Simulation summary

[r2SCAN] Mn in I4/mmm, No. 139: manganese 3d occupation number per atom = 5.6, barycentre of the filled part of the Mn 3d band referenced to the Fermi energy = -3.59 eV
[r2SCAN+rVV10] TlRe3S4Cl2 in P-1: thallium 6s occupation number per atom = 2.0, occupied Tl 6s band centre relative to the VBM = -3.83 eV, thallium 6p occupation number per atom = 0.8, rhenium 5d occupation number per atom = 5.4, occupied Re 5d band centre relative to the VBM = -3.10 eV, sulfur 3p occupation number per atom = 4.4
[r2SCAN+U] Sr₂NiRuO₆ in P4/mnc, No. 128: nickel 3d occupation number per atom = 8.1, barycentre of the filled part of the Ni 3d band referenced to the Fermi energy = -3.19 eV, ruthenium 4d occupation number per atom = 5.4, barycentre of the filled part of the Ru 4d band referenced to the Fermi energy = -4.94 eV, oxygen 2p occupation number per atom = 5.0, barycentre of the filled part of the O 2p band referenced to the Fermi energy = -2.86 eV
[r2SCAN] Sc₃Bi in I4/mmm, No. 139: scandium 3d occupation number per atom = 1.9, barycentre of the filled part of the Sc 3d band referenced to the Fermi energy = -1.25 eV, bismuth 6s occupation number per atom = 1.7, barycentre of the filled part of the Bi 6s band referenced to the Fermi energy = -11.74 eV, bismuth 6p occupation number per atom = 3.9, barycentre of the filled part of the Bi 6p band referenced to the Fermi energy = -3.53 eV